W2Mo2S5Se3 in Cm / HSE06+D3(BJ) / calculated widest gap near the Fermi level: 1.292 eV / calculated gap between filled and empty levels: 1.292 eV
silicon in P2221, B at a substitutional site (site 7 of 7), 1 in 36 / DFT-PBEsol / calculated widest gap near the Fermi level: 0.671 eV / calculated gap between filled and empty levels: 0.000 eV [lab value: undoped Si (Fd-3m): band gap = 1.11 eV (indirect)]
Li2AgMnCl6 in P1, neutral Cl vacancy (site 3 of 6), 30-atom cell / DFT (r2SCAN) / calculated widest gap near the Fermi level: 1.853 eV / calculated gap between filled and empty levels: 0.000 eV
tetragonal silver indium sulfide / MS2 / calculated widest gap near the Fermi level: 0.667 eV / calculated gap between filled and empty levels: 0.667 eV [lab value: band gap = 1.9 eV (chalcopyrite, direct, at unspecified low temperature, electroreflectance)]